Computed values

SrZrPt₂Ga₂ in P-3m1, #164
functional: r2SCAN meta-GGA
interband ε2 (0.5 eV): 58
interband ε2 (0.75 eV): 27
interband ε2 (1 eV): 12
interband ε2 (1.25 eV): 10
interband ε2 (1.5 eV): 11
interband ε2 (2 eV): 8.8